Crystal, Symmetry, Theory, Result
MnICl, P2_1/m, r²SCAN+U+rVV10, net magnetic moment μ 0.00 μ_B/atom
YNiPb, Pnma, r2SCAN, bare plasma frequency ωpl 3.51 eV; r.m.s. Fermi speed 4.49 ×10⁵ m/s; ρλ 18.8 ×10⁻¹⁶ Ω m²; lowest plasma frequency ωp 3.12 eV; highest plasma frequency ωp in any direction 4.06 eV; resistivity scaling figure of merit ρλ for the best axis 14.0 ×10⁻¹⁶ Ω m²
CsPbNpO6, Imma, r2SCAN, mean Bader basin volume V_Bader of Cs 40.7 Å³; mean Bader basin volume V_Bader of Pb 14.2 Å³; mean Bader basin volume V_Bader of Np 13.2 Å³; mean Bader basin volume V_Bader of O 16.5 Å³
BaCa4Se5, C2/m, r²SCAN+rVV10, Ba 5p electron count per atom (filled states) 6.0; barycentre of the filled part of the Ba 5p band referenced to the valence band edge Ev -11.87 eV; Se 4p electron count per atom (filled states) 5.4; barycentre of the filled part of the Se 4p band referenced to the valence band edge Ev -1.38 eV